formula, system, method, remark, energy of the solute at its most stable segregation site minus that on a substitutional site in bulk TiSi2 [eV]
Ru-for-Si substitution at the (131) twin interface in TiSi2 with the C54 structure, "areal solute density 1/0.73 nm⁻², indices referred to a cell with a < b < c", RPBE, not checked against measurements, -1.34